Relaxed structures from a DFT study of CH3 adsorbed on Si-terminated tetragonal MoSi2(112) precovered with 8.1 Cl per nm²

They can include metastable forms and reference structures, such as a clean host or a free molecule. Learned potentials proposed many of the starting structures, and made any amorphous part.

A slab (CCl10H3Mo24Si60), relaxed in rev-vdW-DF2 with the first 48 atoms held:
98
Lattice="12.8556 0 0 -3.222 9.6417 0 0 0 25" pbc="T T F"
Si 3.178 3.18 6
Si 9.606 3.18 6
Si -0.039 6.394 6
Si 6.389 6.394 6
Si 3.172 9.608 6
Si 9.6 9.608 6
Si 5.609 2.397 6.673
Si 12.036 2.397 6.673
Si 2.392 5.611 6.673
Si 8.82 5.611 6.673
Si -0.825 8.825 6.673
Si 5.603 8.825 6.673
Mo 1.581 1.583 7.321
Mo 8.009 1.583 7.321
Mo 4.793 4.797 7.321
Mo 11.22 4.797 7.321
Mo 1.576 8.011 7.321
Mo 8.004 8.011 7.321
Si 3.982 0.769 7.968
Si 10.41 0.769 7.968
Si 0.765 3.983 7.968
Si 7.193 3.983 7.968
Si 3.977 7.197 7.968
Si 10.404 7.197 7.968
Si 3.196 3.199 8.641
Si 9.624 3.199 8.641
Si -0.02 6.413 8.641
Si 6.407 6.413 8.641
Si 3.191 9.627 8.641
Si 9.619 9.627 8.641
Mo 5.597 2.385 9.289
Mo 12.024 2.385 9.289
Mo 2.38 5.599 9.289
Mo 8.808 5.599 9.289
Mo -0.836 8.813 9.289
Mo 5.591 8.813 9.289
Si 1.57 1.571 9.937
Si 7.997 1.571 9.937
Si 4.781 4.785 9.937
Si 11.209 4.785 9.937
Si 1.564 7.999 9.937
Si 7.992 7.999 9.937
Si 4 0.787 10.609
Si 10.428 0.787 10.609
Si 0.784 4.001 10.609
Si 7.212 4.001 10.609
Si 3.995 7.215 10.609
Si 10.423 7.215 10.609
Mo 3.182 3.188 11.24
Mo 9.623 3.194 11.245
Mo -0.025 6.393 11.22
Mo 6.392 6.404 11.235
Mo 3.181 9.625 11.215
Mo 9.617 9.618 11.271
Si 5.579 2.406 11.888
Si 12.04 2.382 11.884
Si 2.354 5.622 11.915
Si 8.792 5.624 11.864
Si -0.809 8.775 12.031
Si 5.609 8.817 11.986
Si 11.205 4.795 12.497
Si 1.627 8.049 12.556
Si 1.646 1.636 12.675
Si 8.002 1.58 12.746
Si 8.007 8.024 12.738
Si 4.763 4.733 12.798
Mo 7.205 4.011 13.105
Mo 4.061 0.817 13.161
Mo 10.456 0.818 13.167
Mo 0.757 4.057 13.174
Mo 4.001 7.228 13.184
Mo 10.421 7.154 13.174
Si -0.041 0.126 13.793
Si 9.547 3.203 13.8
Si 6.389 6.371 13.788
Si 3.204 9.609 13.764
Si 3.002 2.926 14.287
Si -0.605 5.82 14.405
Si 5.789 2.354 14.492
Si 11.963 2.562 14.52
Si 2.642 5.451 14.451
Si 8.733 5.741 14.49
Si -1.791 8.459 15.117
Si 4.762 7.998 15.444
Cl 0.239 9.208 15.36
Cl 6.38 9.592 15.434
Cl 2.484 2.466 16.299
C 5.914 2.576 16.361
Cl 8.727 5.399 16.549
Cl -0.713 5.745 16.493
Cl 2.537 5.68 16.52
Cl 11.818 2.335 16.586
H 5.6 3.605 16.601
H 6.967 2.456 16.658
Cl 5.737 6.736 16.822
Cl 3.482 9.003 16.803
H 5.284 1.868 16.914
Cl -2.499 8.629 17.037

A slab (CCl10H3Mo24Si60), relaxed in rev-vdW-DF2 with the first 48 atoms held:
98
Lattice="12.8556 0 0 -3.222 9.6417 0 0 0 25" pbc="T T F"
Si 3.178 3.18 6
Si 9.606 3.18 6
Si -0.039 6.394 6
Si 6.389 6.394 6
Si 3.172 9.608 6
Si 9.6 9.608 6
Si 5.609 2.397 6.673
Si 12.036 2.397 6.673
Si 2.392 5.611 6.673
Si 8.82 5.611 6.673
Si -0.825 8.825 6.673
Si 5.603 8.825 6.673
Mo 1.581 1.583 7.321
Mo 8.009 1.583 7.321
Mo 4.793 4.797 7.321
Mo 11.22 4.797 7.321
Mo 1.576 8.011 7.321
Mo 8.004 8.011 7.321
Si 3.982 0.769 7.968
Si 10.41 0.769 7.968
Si 0.765 3.983 7.968
Si 7.193 3.983 7.968
Si 3.977 7.197 7.968
Si 10.404 7.197 7.968
Si 3.196 3.199 8.641
Si 9.624 3.199 8.641
Si -0.02 6.413 8.641
Si 6.407 6.413 8.641
Si 3.191 9.627 8.641
Si 9.619 9.627 8.641
Mo 5.597 2.385 9.289
Mo 12.024 2.385 9.289
Mo 2.38 5.599 9.289
Mo 8.808 5.599 9.289
Mo -0.836 8.813 9.289
Mo 5.591 8.813 9.289
Si 1.57 1.571 9.937
Si 7.997 1.571 9.937
Si 4.781 4.785 9.937
Si 11.209 4.785 9.937
Si 1.564 7.999 9.937
Si 7.992 7.999 9.937
Si 4 0.787 10.609
Si 10.428 0.787 10.609
Si 0.784 4.001 10.609
Si 7.212 4.001 10.609
Si 3.995 7.215 10.609
Si 10.423 7.215 10.609
Mo 3.197 3.187 11.229
Mo 9.604 3.197 11.238
Mo 3.184 9.621 11.22
Mo -0.021 6.41 11.29
Mo 6.403 6.388 11.276
Mo 9.597 9.615 11.258
Si 5.616 2.375 11.874
Si 2.394 5.603 11.905
Si 8.757 5.662 11.894
Si -0.806 8.805 11.867
Si 5.576 8.826 11.896
Si 12.005 2.379 12.033
Si 8.016 1.61 12.526
Si -1.469 4.73 12.559
Si 1.594 1.603 12.658
Si 4.779 4.766 12.712
Si 1.624 8.053 12.665
Si 8.022 8.002 12.759
Mo 4.012 0.788 13.113
Mo 3.986 7.218 13.1
Mo 10.37 0.794 13.205
Mo 7.226 3.927 13.22
Mo 0.891 4.027 13.164
Mo -2.365 7.28 13.207
Si 3.235 3.092 13.788
Si 6.27 6.673 13.826
Si -3.196 9.602 13.754
Si 9.569 4.856 13.988
Si -0.06 6.263 13.991
Si 5.748 2.182 14.45
Si 2.938 9.317 14.371
Si 9.145 2.607 14.511
Si 2.86 5.398 14.536
Si 5.446 8.994 14.53
Si -0.844 9.084 14.475
Si 11.698 1.428 15.158
Cl 0.034 3.212 15.446
Cl 6.731 5.25 15.391
Cl 9.721 6.449 15.528
Cl 0.168 6.392 16.107
C 3.137 5.255 16.401
Cl 2.413 8.836 16.359
Cl 5.398 2.476 16.5
Cl -1.084 9.419 16.52
Cl 8.832 2.579 16.587
H 4.174 4.928 16.565
Cl 5.718 8.541 16.566
H 2.455 4.523 16.856
H 2.993 6.24 16.865
Cl 11.727 0.771 17.099

A slab (CCl10H3Mo24Si60), relaxed in rev-vdW-DF2 with the first 48 atoms held:
98
Lattice="12.8556 0 0 -3.222 9.6417 0 0 0 25" pbc="T T F"
Si 3.178 3.18 6
Si 9.606 3.18 6
Si -0.039 6.394 6
Si 6.389 6.394 6
Si 3.172 9.608 6
Si 9.6 9.608 6
Si 5.609 2.397 6.673
Si 12.036 2.397 6.673
Si 2.392 5.611 6.673
Si 8.82 5.611 6.673
Si -0.825 8.825 6.673
Si 5.603 8.825 6.673
Mo 1.581 1.583 7.321
Mo 8.009 1.583 7.321
Mo 4.793 4.797 7.321
Mo 11.22 4.797 7.321
Mo 1.576 8.011 7.321
Mo 8.004 8.011 7.321
Si 3.982 0.769 7.968
Si 10.41 0.769 7.968
Si 0.765 3.983 7.968
Si 7.193 3.983 7.968
Si 3.977 7.197 7.968
Si 10.404 7.197 7.968
Si 3.196 3.199 8.641
Si 9.624 3.199 8.641
Si -0.02 6.413 8.641
Si 6.407 6.413 8.641
Si 3.191 9.627 8.641
Si 9.619 9.627 8.641
Mo 5.597 2.385 9.289
Mo 12.024 2.385 9.289
Mo 2.38 5.599 9.289
Mo 8.808 5.599 9.289
Mo -0.836 8.813 9.289
Mo 5.591 8.813 9.289
Si 1.57 1.571 9.937
Si 7.997 1.571 9.937
Si 4.781 4.785 9.937
Si 11.209 4.785 9.937
Si 1.564 7.999 9.937
Si 7.992 7.999 9.937
Si 4 0.787 10.609
Si 10.428 0.787 10.609
Si 0.784 4.001 10.609
Si 7.212 4.001 10.609
Si 3.995 7.215 10.609
Si 10.423 7.215 10.609
Mo 3.203 3.178 11.249
Mo 9.607 3.192 11.223
Mo 3.175 9.625 11.237
Mo -0.022 6.414 11.254
Mo 6.404 6.394 11.277
Mo 9.61 9.604 11.267
Si 5.591 2.371 11.914
Si 2.424 5.604 11.868
Si 8.755 5.66 11.872
Si -0.822 8.826 11.904
Si 5.586 8.829 11.891
Si 12.009 2.371 12.026
Si 8.055 1.602 12.525
Si -1.468 4.74 12.526
Si 1.592 1.606 12.601
Si 4.826 4.766 12.724
Si 1.627 8.075 12.661
Si 8.046 8.02 12.783
Mo 3.987 7.235 13.122
Mo 10.394 0.792 13.192
Mo 7.267 3.932 13.203
Mo 0.866 4.043 13.15
Mo -2.384 7.213 13.178
Mo 3.993 0.774 13.255
Si 3.18 3.248 13.823
Si 0.089 6.357 13.782
Si 6.291 6.661 13.817
Si -3.003 9.553 13.78
Si 9.577 4.872 13.954
Si 6.106 2.033 14.427
Si 2.984 9.261 14.425
Si 9.283 2.633 14.481
Si 2.642 5.589 14.503
Si 5.546 8.973 14.536
Si -0.477 8.521 14.551
Si 11.818 1.353 15.118
Cl -0.052 3.277 15.418
Cl 6.745 5.256 15.385
Cl 3.029 1.818 15.484
Cl 9.841 6.347 15.575
C -0.762 8.518 16.428
Cl 2.467 8.74 16.407
Cl 5.909 2.428 16.481
Cl 9.186 2.703 16.586
Cl 2.608 5.325 16.58
Cl 5.783 8.603 16.586
H -1.814 8.745 16.652
H -0.524 7.514 16.81
H -0.122 9.245 16.94
Cl 11.959 0.669 17.065

A slab (Cl10Mo24Si60), relaxed in rev-vdW-DF2 with the first 48 atoms held:
94
Lattice="12.8556 0 0 -3.222 9.6417 0 0 0 25" pbc="T T F"
Si 3.178 3.18 6
Si 9.606 3.18 6
Si -0.039 6.394 6
Si 6.389 6.394 6
Si 3.172 9.608 6
Si 9.6 9.608 6
Si 5.609 2.397 6.673
Si 12.036 2.397 6.673
Si 2.392 5.611 6.673
Si 8.82 5.611 6.673
Si -0.825 8.825 6.673
Si 5.603 8.825 6.673
Mo 1.581 1.583 7.321
Mo 8.009 1.583 7.321
Mo 4.793 4.797 7.321
Mo 11.22 4.797 7.321
Mo 1.576 8.011 7.321
Mo 8.004 8.011 7.321
Si 3.982 0.769 7.968
Si 10.41 0.769 7.968
Si 0.765 3.983 7.968
Si 7.193 3.983 7.968
Si 3.977 7.197 7.968
Si 10.404 7.197 7.968
Si 3.196 3.199 8.641
Si 9.624 3.199 8.641
Si -0.02 6.413 8.641
Si 6.407 6.413 8.641
Si 3.191 9.627 8.641
Si 9.619 9.627 8.641
Mo 5.597 2.385 9.289
Mo 12.024 2.385 9.289
Mo 2.38 5.599 9.289
Mo 8.808 5.599 9.289
Mo -0.836 8.813 9.289
Mo 5.591 8.813 9.289
Si 1.57 1.571 9.937
Si 7.997 1.571 9.937
Si 4.781 4.785 9.937
Si 11.209 4.785 9.937
Si 1.564 7.999 9.937
Si 7.992 7.999 9.937
Si 4 0.787 10.609
Si 10.428 0.787 10.609
Si 0.784 4.001 10.609
Si 7.212 4.001 10.609
Si 3.995 7.215 10.609
Si 10.423 7.215 10.609
Mo -0.026 6.399 11.22
Mo 6.387 6.398 11.24
Mo 3.176 9.617 11.202
Mo 3.178 3.19 11.253
Mo 9.616 3.196 11.253
Mo 9.615 9.618 11.27
Si 5.637 2.346 11.85
Si 12.045 2.384 11.885
Si 2.338 5.618 11.914
Si 8.787 5.619 11.871
Si -0.825 8.781 12.026
Si 5.593 8.839 11.986
Si 11.203 4.801 12.489
Si 4.757 4.861 12.618
Si 1.625 8.056 12.551
Si 1.641 1.626 12.668
Si 8.001 8.03 12.736
Si 7.992 1.566 12.81
Mo 7.192 4.033 13.137
Mo 4.048 0.808 13.177
Mo 10.468 0.82 13.162
Mo 0.768 4.054 13.187
Mo 3.988 7.236 13.188
Mo 10.412 7.155 13.174
Si 6.388 0.012 13.788
Si -0.041 0.124 13.793
Si 9.531 3.206 13.806
Si 6.367 6.424 13.802
Si 5.228 2.901 14.19
Si 2.813 2.921 14.415
Si -0.637 5.803 14.419
Si 11.963 2.574 14.525
Si 2.555 5.555 14.47
Si 8.67 5.828 14.504
Si -1.802 8.457 15.119
Si 4.732 8.084 15.435
Cl 0.23 9.194 15.355
Cl 6.424 9.587 15.423
Cl 2.536 2.446 16.444
Cl -0.81 5.691 16.499
Cl 2.421 5.757 16.537
Cl 11.843 2.308 16.586
Cl 8.634 5.499 16.557
Cl 3.452 9.23 16.707
Cl 5.596 6.836 16.882
Cl -2.501 8.63 17.041
